Calculated properties

| compound | space group | method | superconducting temperature by isotropic Eliashberg theory in r2SCAN [K] |
|---|---|---|---|
| tetragonal technetium rhodium silicide (Tc$_2$RhSi$_2$) | I4/mmm | isotropic Eliashberg theory in r²SCAN | 7.6 |
| rhombohedral intermetallic Li$_5$Tl$_2$ | R$\bar{3}$m | isotropic Eliashberg theory in r²SCAN | 1.3 |